{"formula": "Al₃CuIr₂Hf₃", "sg": "P6̄2m", "case": "(101̄0) surface, 18.6 Å thick film", "xc": "v2-sregTM", "workfunction [eV]": 4.21}
{"formula": "NbPd8", "sg": "I4/mmm", "case": "(100) surface, 16.5 Å film", "xc": "TM", "workfunction [eV]": 4.75}
{"formula": "LaCuNiGe2", "sg": "P4/nmm", "case": "(100) surface, 4.2 Å film", "xc": "DFT-LDA", "remark": "doubtful: it includes the strain energy of another functional's geometry", "surface energy γ [J/m^2]": 1.37}
{"formula": "AgCd", "sg": "Pm-3m", "case": "(110) surface, 14.1 Å film", "xc": "GGA-PBEsol", "remark": "doubtful: the cells may differ in a second way, such as a distortion that only some of them made, so their differences needn't come from the stated change", "workfunction [eV]": 4.43}